Computed values

compound, case, functional, remark, longitudinal wave velocity along the c axis at constant electric displacement [km/s]
wurtzite Al0.83Sc0.17N with 16.7% Lu on the cation sublattice, "stress-free, one quasi-random Al32Sc8Lu8N48 cell", r2SCAN+rVV10, -, 7.49
wurtzite Al0.67Sc0.33N with B on 8.33% of the cation sites, "(0001) film at +1% biaxial strain, one quasi-random Al28Sc16B4N48 cell", r2SCAN+rVV10, not checked against measurements, 8.18
wurtzite AlN with Ca on 16.7% of the cation sites and Ti on 16.7% of the cation sites, "(0001) film at 0% biaxial strain, one quasi-random Al32Ca8Ti8N48 cell", r2SCAN, not checked against measurements, 8.85
"wurtzite Al0.75Sc0.25N doped with Ge (6.25% of cation sites), charge-compensated by cation vacancies (2.08% of cation sites)", "stress-free, one quasi-random Al32Sc12Ge3N48 cell", PBEsol, -, 8.65